melt-quenched amorphous In–Ga–Zn–O (14.3 at.% In, 14.3 at.% Ga, 14.3 at.% Zn and 57.1 at.% O), Sn atom occupying a Zn site, averaged over sites / r²SCAN (remark: the same calculation in HSE06 failed its lab check; a learned potential made the glass; only 1 of 6 sites gave a value) / (+/2+) double donor level above the valence band: 1.95 eV / (0/+) donor level above the valence band: 1.45 eV